1. Pd3VTe8 in C2/m: r2SCAN+rVV10 states at the Fermi level 0.47 per eV per atom
2. BaAgAsS₃ in C2/m: r2SCAN+rVV10 nearest neighbours (As–S) 2.18 Å, nearest neighbours (Ag–S) 2.49 Å, nearest neighbours (Ba–S) 3.10 Å
3. NbIrS₄ in Pmn2₁: r2SCAN+rVV10 electron mass (along a) 0.46 m_e, electron mass (along b) 5.0 m_e, electron mass (along c) 17 m_e
4. K₂SnTe₃O₁₂ in R-3m: r²SCAN formation energy -1.43 eV per atom